Task: estimate the r²SCAN result for a free-standing (100) nanofilm (thickness 0.98 nm) of Nb3Al (Pm-3n) (7-layer slab, Al/Nb-terminated on both sides) (remark: magnetic here, unlike the bulk, perhaps spuriously).
Answer: relaxed interlayer distance between layers 1 and 2 from the top 1.110 Å, relaxed interlayer distance between layers 2 and 3 from the top 1.364 Å and relaxed interlayer distance between layers 3 and 4 from the top 1.299 Å

Q: What does r²SCAN give for a free-standing 2.34 nm thick (001) film of TaAs (I41md) (16 atomic layers, unlike faces with the top one Ta-terminated) (remark: the relaxation wasn't fully converged; magnetic here, unlike the bulk, perhaps spuriously)?
A: The relaxed interlayer distance between layers 1 and 2 from the top is 0.746 Å, the relaxed interlayer distance between layers 2 and 3 from the top is 1.997 Å and the relaxed interlayer distance between layers 3 and 4 from the top is 0.976 Å.

Q: What does r²SCAN give for a free-standing 1.13 nm thick (110) film of CoSi2 (Fm-3m) (6 atomic layers, with 5 H atoms/nm² adsorbed in an ordered layer on the top face)?
A: The relaxed interlayer distance between layers 1 and 2 from the top is 1.853 Å, the relaxed interlayer distance between layers 2 and 3 from the top is 1.888 Å and the relaxed interlayer distance between layers 3 and 4 from the top is 1.869 Å.

Task: estimate the r²SCAN result for a free-standing (10-10) nanofilm (thickness 3.03 nm) of WC (P-6m2) (24 atomic planes, top and bottom surfaces differ, upper one terminated by C) (remark: magnetic here, unlike the bulk, perhaps spuriously).
Answer: relaxed interlayer distance between layers 1 and 2 from the top 0.621 Å, relaxed interlayer distance between layers 2 and 3 from the top 1.709 Å and relaxed interlayer distance between layers 3 and 4 from the top 0.833 Å

Task: estimate the PBEsol result for a free-standing (111) nanofilm (thickness 0.4 nm) of Ni (Fm-3m) (thickness of 2 atomic planes).
Answer: relaxed interlayer distance between layers 1 and 2 from the top 1.944 Å

Q: What does r²SCAN give for a free-standing (100) nanofilm (thickness 0.84 nm) of PdSi (Pnma) (12-atomic-layer slab, Si-terminated on both sides, unrelaxed spacing of 0.97 Å to the subsurface Pd layer)?
A: The relaxed interlayer distance between layers 1 and 2 from the top is 0.882 Å, the relaxed interlayer distance between layers 2 and 3 from the top is 0.016 Å and the relaxed interlayer distance between layers 3 and 4 from the top is 0.880 Å.

Q: What does r²SCAN give for a free-standing 1.27 nm thick (110) film of Al3Zr (I4/mmm) (D023 structure, 9 atomic layers, both faces Al-terminated)?
A: The relaxed interlayer distance between layers 1 and 2 from the top is 1.143 Å, the relaxed interlayer distance between layers 2 and 3 from the top is 1.572 Å and the relaxed interlayer distance between layers 3 and 4 from the top is 1.405 Å.